First-principles data

[DD-PBE0 on HSE06 geometries] rock salt magnesium monoxide, defect pair of a N-for-O substitution and a Na-for-Mg substitution, charge +1, spin 1/2, about Cs symmetry, nucleus: Mg with 5 O at 1.92 to 2.17 Å and 1 N at 1.96 Å, 1.96 Å from the atom with the most spin (remark: this charge is never the stable one; the isotropic part lacks core polarization): isotropic HFCC of magnesium-25 = 2.57 MHz, anisotropic ²⁵Mg hyperfine coupling constant b (A∥ = a + 2b) = -0.30 MHz
[HSE06 hybrid DFT] alpha-Al2O3 in R-3c, F on O's site next to Mg on Al's site, charge +1, spin 1/2, about C1 symmetry, nucleus: Mg with 1 F at 1.93 Å and 5 O at 1.93 to 2.22 Å, part of the defect, 2.22 Å from the atom with the most spin (remark: HSE06, which gave the structure, may spread the hole too far; the isotropic part lacks core polarization): isotropic HFCC of magnesium-25 = 2.48 MHz, anisotropic ²⁵Mg hyperfine coupling constant b (A∥ = a + 2b) = -0.55 MHz
[r2SCAN on HSE06 geometries] cubic diamond (carbon), defect pair of a B substitutional and a Mg substitutional, charge 0, spin 1/2, about Cs symmetry, nucleus: Mg with 11 C at 1.87 to 2.59 Å and 1 B at 1.88 Å, part of the defect, 1.92 Å from the atom with the most spin (remark: the isotropic part lacks core polarization): isotropic HFCC of magnesium-25 = 12.5 MHz, anisotropic ²⁵Mg hyperfine coupling constant b (A∥ = a + 2b) = -5.43 MHz
[PBEsol on HSE06 geometries] wurtzite aluminium nitride in P6_3mc, defect pair of a Mg-for-Al substitution and a N vacancy, charge +1, spin 1/2, about Cs symmetry, nucleus: Mg with 3 N at 1.99 to 2.01 Å, part of the defect, 3.33 Å from the atom with the most spin (remark: the isotropic part lacks core polarization): isotropic HFCC of magnesium-25 = -8.35 MHz, anisotropic ²⁵Mg hyperfine coupling constant b (A∥ = a + 2b) = -1.78 MHz